Calculated properties

r2SCAN predicts that Al₁₁As₄MgN₈ [Cm] (near configuration) has a shortest distance between the two Mg atoms of 2.959 Å.

r2SCAN gives MgRu₄Ti₅Zr₂ [I4/mmm] (middle pair) a shortest distance between the two Mg atoms of 4.182 Å.